DFT results

DFT (r2SCAN) gives MgSc2Al (Fm-3m) a near-Fermi-level density of states (DOS, window half-width ≈ 0.2 eV) of 0.611 states/eV per atom, an average band velocity magnitude at E_F of 3.528 10⁵ m/s, a polycrystalline shear modulus in the Voigt-Reuss-Hill approximation of 46.21 GPa, a VRH-averaged elastic modulus E of 113.1 GPa, an elastic stiffness coefficient c11 of 94.62 GPa and an elastic stiffness coefficient c12 of 54.96 GPa.

vdW-DF-cx predicts that LaAu (Cmcm) has a near-Fermi-level density of states (DOS, window half-width ≈ 0.2 eV) of 0.737 states/eV per atom and an average band velocity magnitude at E_F of 4.376 10⁵ m/s.

DFT (r2SCAN) predicts that In4PSb3 (P3m1) has a near-Fermi-level density of states (DOS, window half-width ≈ 0.2 eV) of 0.039 states/eV per atom.

GAM gives RhPt3Zn4 (P4/mmm) (+4.5% shear strain between [100] and [001]) a near-Fermi-level density of states (DOS, window half-width ≈ 0.2 eV) of 0.224 states/eV per atom, a ΔE vs. the undeformed cell of 11.19 meV atom⁻¹ and a stress in shear of 5.435 GPa.

DFT (r2SCAN) gives CoPdSn2 (P-3m1) (constrained to the CoCuSn2 lattice) a near-Fermi-level density of states (DOS, window half-width ≈ 0.2 eV) of 0.547 states/eV per atom, an average band velocity magnitude at E_F of 6.287 10⁵ m/s, a direction-averaged Drude plasma frequency of 6.197 eV, an ω_p (basal plane) of 6.984 eV, a Drude plasma energy ħω_p along the c axis of 4.200 eV and a ρ_0λ averaged over transport directions of 9.118 10⁻¹⁶ Ω m².

hybrid DFT (HSE06) predicts that YPt2B2C (I4/mmm) has a near-Fermi-level density of states (DOS, window half-width ≈ 0.2 eV) of 0.285 states/eV per atom.

N12 gives Ta3Sn (P4/mmm) a near-Fermi-level density of states (DOS, window half-width ≈ 0.2 eV) of 0.844 states/eV per atom and an average band velocity magnitude at E_F of 3.103 10⁵ m/s.

DFT (LDA) predicts that SrPtGe3 (I4mm) (constrained to the SrNiGe3 lattice) has a near-Fermi-level density of states (DOS, window half-width ≈ 0.2 eV) of 0.285 states/eV per atom.